First-principles data

We ran r2SCAN molecular dynamics on one impact of a neutral 25 eV Ar atom on hydroxylated monoclinic HfO2(-111), with 2.3 terminal OH, 2.3 bridging OH and 2.3 H2O per nm² (θ = 0° from the surface normal, impact parameter b = 1.16 Å (H, height 0.2 Å) and 1.18 Å (O, depth 0.3 Å), T$_{slab}$ = 0 K, depth = 0 at the topmost host atom, negative above) (remark: the total energy wasn't well conserved; one trajectory, not a mean) and found that its kinetic energy of the projectile (at 1.2 fs) is 25.02 eV, its kinetic energy of the projectile (at 7.1 fs) is 24.91 eV, its kinetic energy of the projectile (at 13 fs) is 23.91 eV, its kinetic energy of the projectile (at 19 fs) is 20.05 eV, its kinetic energy of the projectile (at 26.1 fs) is 15.45 eV and its kinetic energy of the projectile (at 33.9 fs) is 14.34 eV.
When the reaction Y-O-H* + TiCl4 → Y-O-TiCl3* + HCl (next cycle's ligand exchange; following O-H* + YCp3 → O-Y(C5H5)2* + CpH and then O-Y(C5H5)2* + H2O → O-Y(C5H5)(OH)* + CpH and then O-Y(C5H5)(OH)* + H2O → O-Y(OH)2* + CpH; the grafted Y is bonded to three O and one OH of the surface) on hydroxylated α-cristobalite SiO$_{2}$(101) (single silanols, 4.9 OH/nm²) (1.63 nm² supercell) is calculated with HSE06-D3(BJ)//r2SCAN+rVV10 (remark: a surface group had already gained or lost an atom, unlike in the equation; the starting fragment isn't quite the equation's), the calculated gap of the thin slab with its surface states (before the step) is 6.60 eV, the highest occupied level of the slab (before the step, relative to vacuum) is -7.75 eV, the lowest unoccupied level of the slab (before the step, relative to vacuum) is -1.15 eV, the calculated gap of the thin slab with its surface states (at the transition state) is 3.74 eV, the calculated gap of the thin slab with its surface states (after the step, with any gaseous product gone) is 5.11 eV and the highest occupied level of the slab (after the step, with any gaseous product gone, relative to vacuum) is -8.44 eV.